Calculated properties

- Be1 Mg5 S3 Te3 in No. 8: PET-OMat-S+D3(BJ) (machine-learned potential) Debye temperature (elastic) 248.2 K
- In5NAs3Sb in R3m: PBEsol Debye temperature (elastic) 214.6 K
- I1 Na2 O6 Sc1 in No. 148: PBEsol Debye temperature (elastic) 564.2 K
- Cu1 Hf3 in No. 123: PBEsol Debye temperature (elastic) 252.9 K
- O8 Sn3 Sr2 in No. 12: MACE-MPA-0 (machine-learned potential) Debye temperature (elastic) 368.2 K
- Au2 Pd1 Sb2 Sn2 in No. 12: PBEsol Debye temperature (elastic) 198.3 K
- Li2TeF6 in P-31m: PBEsol Debye temperature (elastic) 404.9 K
- SrMg5Se6 in C2/m: PET-OMAD-S+D3(BJ) (machine-learned potential) Debye temperature (elastic) 358.1 K
- Co6 Pd1 Pt5 in No. 71: PET-OMat-S (machine-learned potential) Debye temperature (elastic) 353.4 K
- GaAl4P2As3 in Imm2: PET-OMat-S (machine-learned potential) Debye temperature (elastic) 409.9 K
- Hg1 Mg2 Se2 Te1 in No. 36: PBEsol Debye temperature (elastic) 176.7 K
- Al1 C2 Ga1 Nb6 in No. 38: PET-OMat-S (machine-learned potential) Debye temperature (elastic) 466.2 K
- Ba2 Pd2 S1 Se3 in No. 6: r²SCAN Debye temperature (elastic) 192.8 K
- ordered Mg0.5Zn0.5Pd in No. 71: PBEsol Debye temperature (elastic) 346.1 K
- InGa3P3As in Pm: PET-OMat-S (machine-learned potential) Debye temperature (elastic) 348.5 K
- Cu5 Ge1 in No. 12: PBEsol Debye temperature (elastic) 328.0 K
- Al3 As2 Ga1 P2 in No. 139: GFN1-xTB (tight binding) Debye temperature (elastic) 382.5 K
- Mg1 Pb1 Sn1 Te4 Zn1 in No. 10: PET-OMAD-S (machine-learned potential) Debye temperature (elastic) 190.9 K
- Ca1 Cl4 Cs1 Rb1 in No. 107: PBEsol Debye temperature (elastic) 173.5 K
- Mn1 Ta2 W1 in No. 123: r²SCAN Debye temperature (elastic) 320.7 K
- Cl4 H1 Na5 in No. 139: PBEsol Debye temperature (elastic) 329.3 K
- Mn2 Mo5 Ru4 Ta1 in No. 107: MACE-MPA-0 (machine-learned potential) Debye temperature (elastic) 321.7 K
- Na1 Rb1 Se1 in No. 129: PBEsol Debye temperature (elastic) 193.2 K
- Al1 Sb2 Ti8 in No. 12: PBEsol Debye temperature (elastic) 308.4 K